Cl-covered Si(001)-2×1, strained by −1.5% in its plane, reaction SiCl2(g) + Cl* → SiCl3* (insertion in a surface bond) at a surface Si atom, 2.29 nm² cell by transition-state theory on RPBE//r2SCAN+rVV10 (remark: not checked against measurements) → log10 of the rate of crossing the barrier in s⁻¹ (from the gas at 1 Torr, per free site, 400 °C) -7.5, log10 of the rate of crossing the barrier in s⁻¹ (from the gas at 1 Torr, per free site, 600 °C) -5.5, log10 of the rate of crossing the barrier in s⁻¹ (from the gas at 1 Torr, per free site, 800 °C) -4.2, log10 of the rate of crossing the barrier in s⁻¹ (from the gas at 1 Torr, per free site, 1000 °C) -3.2
amorphous SiO2 with a surface OH density of 4.1 nm⁻², etch step (*O)2SiCl2 + HCl(g) → (*O)SiCl3 + *OH (HCl breaking the Si-O back bond; once the site has reacted with 1 HCl), Si center, neighbors before reaction O (1.60 Å), O (1.61 Å), Cl (2.03 Å) and Cl (2.04 Å), scission of the 1.61 Å bond, 1.45 nm² cell by transition-state theory on HSE06-D3(BJ)//r2SCAN+rVV10 with a CCSD(T) cluster correction (remark: r2SCAN+rVV10 missed its lab check on barriers; one patch of a glass that a learned potential made; one site of one small amorphous model; the surface is metastable, as it has a lower form) → log10 of the rate of crossing the barrier in s⁻¹ (from the gas at 1 Torr, per free site, 25 °C) -19.8, log10 of the rate of crossing the barrier in s⁻¹ (from the gas at 1 Torr, per free site, 250 °C) -10.4, log10 of the rate of crossing the barrier in s⁻¹ (from the gas at 1 Torr, per free site, 600 °C) -5.3, log10 of the rate constant of crossing the barrier in s⁻¹ (from the adsorbed state, 25 °C) -16.5, log10 of the rate constant of crossing the barrier in s⁻¹ (from the adsorbed state, 250 °C) -4.4, log10 of the rate constant of crossing the barrier in s⁻¹ (from the adsorbed state, 600 °C) 2.0
Cl-covered Ge(111), reaction SiH3(g) + Cl* → SiH3Cl(g) (abstraction by a radical) at a surface Ge atom, 1.25 nm² cell by transition-state theory on HSE06-D3(BJ)//r2SCAN+rVV10 with a CCSD(T) cluster correction (remark: r2SCAN+rVV10 missed its lab check on barriers) → log10 of the rate of crossing the barrier in s⁻¹ (from the gas at 1 Torr, per free site, 300 °C) 2.9, log10 of the rate of crossing the barrier in s⁻¹ (from the gas at 1 Torr, per free site, 400 °C) 3.2, log10 of the rate of crossing the barrier in s⁻¹ (from the gas at 1 Torr, per free site, 500 °C) 3.4
(0001)-oriented β-Si3N4 covered by NH2 and NH species at respective areal densities of 6.0 and 6.0 per nm², etch step (*N)2(*NH)Si(CH3) + H2O(g) → (*N)2Si(CH3)(OH)···*NH2 (H2O adding across the Si-N back bond (to *NH)), 1.50 nm² supercell by transition-state theory on r2SCAN+rVV10 (remark: this method missed its lab check on barriers) → log10 of the rate of crossing the barrier in s⁻¹ (from the gas at 1 Torr, per free site, 25 °C) -24.9, log10 of the rate of crossing the barrier in s⁻¹ (from the gas at 1 Torr, per free site, 250 °C) -13.6, log10 of the rate of crossing the barrier in s⁻¹ (from the gas at 1 Torr, per free site, 600 °C) -7.4, log10 of the rate constant of crossing the barrier in s⁻¹ (from the adsorbed state, 25 °C) -22.7, log10 of the rate constant of crossing the barrier in s⁻¹ (from the adsorbed state, 250 °C) -7.8, log10 of the rate constant of crossing the barrier in s⁻¹ (from the adsorbed state, 600 °C) 0.1